We ran r2SCAN with semicore states on a Zn atom (bonded to 5 O at 2.00 to 2.17 Å) in amorphous In-Ga-Zn oxide (In:Ga:Zn = 2:1:3) (defect-free, quenched sample 5) (remark: such values missed their lab check; a learned potential made the glass) and found that its quadrupole coupling C_Q of ⁶⁷Zn is 19.0 MHz.
We ran r²SCAN on a Zn atom (bonded to 4 O; 2.90 Å from the defect) at interstitial H (charge +1; as a hydroxyl; nearest metals Zn at 2.3 Å, Zn at 2.5 Å, Ga at 2.6 Å, Zn at 2.8 Å and Zn at 2.9 Å) in a-Ga-Zn-O (cation ratio Ga:Zn = 1:2) (remark: such values missed their lab check; a learned potential made the glass) and found that its quadrupole coupling C_Q of ⁶⁷Zn is 24.6 MHz and its field-gradient asymmetry η is 0.43.
When a Zn atom (bonded to 4 O; to 5 O without the defect; 2.23 Å from the defect) at an O vacancy (charge +2; the missing O was bonded to 4 Zn; nearest metals Zn at 2.0 Å, Zn at 2.2 Å, Zn at 2.6 Å, Zn at 2.9 Å and Zn at 3.3 Å) in a-Ga-Zn-O (cation ratio Ga:Zn = 1:5) is calculated with HSE06 on r2SCAN geometries (remark: such values missed their lab check; a learned potential made the glass), the quadrupole coupling C_Q of ⁶⁷Zn is 10.5 MHz.
When a Zn atom (bonded to 4 O; 3.97 Å from the defect) at an O vacancy holding one H (charge -1; as H on metal; the missing O was bonded to 4 Zn; nearest metals Zn at 1.7 Å, Zn at 1.8 Å, Zn at 1.9 Å, Zn at 2.1 Å and Zn at 3.2 Å) in a-In-Zn-O (cation ratio In:Zn = 1:5) is calculated with r²SCAN (remark: such values missed their lab check; a learned potential made the glass; it may ionize in a larger cell; metals trap two of the electrons, and in HSE06 such forms are almost never as stable as charge +1), the quadrupole coupling C_Q of ⁶⁷Zn is 21.0 MHz and the field-gradient asymmetry η is 0.16.
When a Zn atom (bonded to 4 O; 2.92 Å from the defect) at an O vacancy (charge +2; the missing O was bonded to 1 Ga and 3 Zn; nearest metals Ga at 2.1 Å, Zn at 2.7 Å, Zn at 2.8 Å, Zn at 2.9 Å and Ga at 3.2 Å) in a-Ga-Zn-O (cation ratio Ga:Zn = 1:1) is calculated with LAK on r2SCAN geometries (remark: such values missed their lab check; a learned potential made the glass; includes a lasting rearrangement of the glass; the sign means little, as η is near 1), the quadrupole coupling C_Q of ⁶⁷Zn is 20.2 MHz.
When a Zn atom (bonded to 4 O; 3.51 Å from the defect) at an O vacancy with two H 4.1 and 4.2 Å away (charge 0; as two H on metals; the missing O was bonded to 4 In; the metals nearest to the vacant site are In at 2.3 Å, In at 2.6 Å, In at 2.6 Å, In at 2.8 Å and Zn at 3.0 Å) in amorphous In-Zn oxide (In:Zn = 1:2) is calculated with r²SCAN (remark: such values missed their lab check; a learned potential made the glass), the quadrupole coupling C_Q of ⁶⁷Zn is 32.3 MHz and the field-gradient asymmetry η is 0.58.